amorphous InGaZnO4, O atom (of a hydroxyl; neighbours Zn at 1.96 Å (which has 4 O), Ga at 2.08 Å (5 O), Zn at 2.31 Å (5 O); H at 0.970 Å; 0.97 Å from the defect) at interstitial H (charge -1; as a hydroxyl; nearest metals Zn at 2.4 Å, Ga at 2.4 Å, Zn at 2.7 Å, In at 3.1 Å and In at 3.3 Å) by DFT (r2SCAN) (remark: such values missed their lab check; a learned potential made the glass; metals trap two of the electrons, and in HSE06 such forms are almost never as stable as charge +1; includes a lasting rearrangement of the glass) → C_Q(¹⁷O) -6.75 MHz, EFG asymmetry parameter η 0.28